When the N 1s photoelectron line of CN₃Ta₄ (Pm-3m) (reference: TiN, in space group 225) is calculated with r2SCAN meta-GGA, the electron binding energy with the Fermi level taken as zero is 398.30 eV, the core-level binding energy shift is 1.13 eV, the ΔBE (initial-state contribution) is 1.16 eV and the final-state screening contribution to the chemical shift is -0.03 eV.
When the Si 2p3/2 core level of FeB-type TiSi (Pnma) is calculated with HSE06 hybrid DFT, the electron binding energy with the Fermi level taken as zero is 98.98 eV.
We ran r2SCAN meta-GGA on the Ni 2p photoelectron line of Ni₃Sn₄ (C2/m) (reference: NiAl, in space group 221) and found that its electron binding energy with the Fermi level taken as zero is 852.53 eV, its core-level binding energy shift is -0.27 eV, its ΔBE (initial-state contribution) is -0.24 eV and its final-state screening contribution to the chemical shift is -0.03 eV.
When the Y 3d photoelectron line of Ge₃WY (P6₃/mmc) (reference: yttrium, in space group 194) is calculated with r2SCAN meta-GGA, the electron binding energy with the Fermi level taken as zero is 157.35 eV, the core-level binding energy shift is 1.55 eV, the ΔBE (initial-state contribution) is 1.39 eV and the final-state screening contribution to the chemical shift is 0.16 eV.
We ran r2SCAN meta-GGA on the Te 3d photoelectron line of Th3P4-type La₃Te₄ (reference: NiTe2, in space group 164) and found that its electron binding energy with the Fermi level taken as zero is 573.22 eV, its core-level binding energy shift is 0.60 eV, its ΔBE (initial-state contribution) is -0.01 eV and its final-state screening contribution to the chemical shift is 0.61 eV.
When the Ti 2p core level of C14 TiZn2 (P63/mmc) (reference: titanium, in space group 194) is calculated with r2SCAN meta-GGA, the electron binding energy with the Fermi level taken as zero is 453.54 eV, the core-level binding energy shift is -0.26 eV, the ΔBE (initial-state contribution) is 0.12 eV and the final-state screening contribution to the chemical shift is -0.37 eV.
When the Mg 2p photoelectron line of alpha-MgPd₃ (I4/mmm) (reference: magnesium, in space group 194) is calculated with r2SCAN meta-GGA, the electron binding energy with the Fermi level taken as zero is 48.69 eV, the core-level binding energy shift is -0.81 eV, the ΔBE (initial-state contribution) is -1.31 eV and the final-state screening contribution to the chemical shift is 0.50 eV.
When the Pt 4f photoelectron line of Ge₂Pt (Pnnm) (reference: platinum, in space group 225) is calculated with r2SCAN meta-GGA, the electron binding energy with the Fermi level taken as zero is 72.19 eV, the core-level binding energy shift is 1.12 eV, the ΔBE (initial-state contribution) is 0.49 eV and the final-state screening contribution to the chemical shift is 0.63 eV.